Simulation summary

| compound | system | method | remark | ΔE_TS relative to the clean surface (gas-phase reference for both) [eV] |
|---|---|---|---|---|
| N₂H₄* → 2 NH₂* step on the Ir(211) surface at an EtCp precoverage of 1.6 per nm² | A = 1.82 nm² | optB88-vdW//rev-vdW-DF2 | the same calculation in rev-vdW-DF2 missed its lab check on clean surfaces' barriers; the clean surface's cell may differ in width | 0.41 |